DFT results

Calculations on LaNi2 (111) grown on Fe2O3 (0001) with r²SCAN+rVV10 (remark: this method failed a lab check: work of separation) yield an ideal work of separation (W_sep) of 3.49 J/m^2.
Calculations on Ir (100) grown on RuSe2 (100) with r²SCAN+rVV10 (remark: this method failed a lab check: work of separation) yield an ideal work of separation (W_sep) of 2.78 J/m^2.
With r²SCAN+rVV10, we obtain for R-3 ZnPdF6(01-12) on P42/mnm Bi2MgO6(101) an ideal work of separation (W_sep) of 0.955 J/m^2, a minimum atom–atom distance between film and substrate of 1.89 angstrom and an interfacial dipole of 1.40 eV.
With r²SCAN+rVV10, we obtain for NaN3 (01-12) grown on perovskite CaSnO3 (010) an ideal work of separation (W_sep) of 0.816 J/m^2, a minimum atom–atom distance between film and substrate of 2.28 angstrom and an interfacial dipole of -1.20 eV.